{"compound": "C2HBr5", "space_group": "Pnma", "system": "P = 1.5 GPa", "method": "PBE0-1/3+SOC", "calculated Eg [eV]": 5.5}
{"compound": "NKN", "space_group": "Amm2", "method": "DFT-HSE06", "calculated Eg [eV]": 3.6}
{"compound": "vanadium telluride (V5Te8)", "space_group": "C2/m", "method": "PBEsol+DMFT", "calculated Eg [eV]": 0.0}
{"compound": "Nb3Ti2Se7Te3", "space_group": "P3m1", "method": "DFT-HSE06", "calculated Eg [eV]": 0.0}
{"compound": "Zr4NbCN4", "space_group": "R3m", "system": "under biaxial strain of +3.6% in the (0001) plane", "method": "BEEF-vdW", "calculated Eg [eV]": 0.0}
{"compound": "palladium zinc antimonide (Pd8Zn2Sb)", "space_group": "C2/m", "method": "DFT-PBEsol", "calculated Eg [eV]": 0.0}
{"compound": "scheelite-type rubidium perrhenate", "system": "under biaxial strain of +1% in the (100) plane", "method": "GW (G0W0 from PBE)", "calculated Eg [eV]": 7.2}
{"compound": "dimolybdenum trioxide", "space_group": "R-3c", "system": "-1% axial strain in the [11-20] direction", "method": "DFT-r2SCAN", "calculated Eg [eV]": 0.0}
{"compound": "CI2Se4", "space_group": "Pna21", "system": "cell parameters taken from CBr2Se4", "method": "HSE06+D3", "calculated Eg [eV]": 2.2}
{"compound": "cesium palladium oxide (Cs2PdO2)", "space_group": "Immm", "method": "DFT-PBEsol", "calculated Eg [eV]": 0.7}
{"compound": "Ti2Ir2Zn intermetallic", "space_group": "P4/mbm", "method": "DFT (LDA)", "calculated Eg [eV]": 0.0}
{"compound": "Sr2TiPbO6", "space_group": "R-3", "method": "QSGW", "calculated Eg [eV]": 4.5}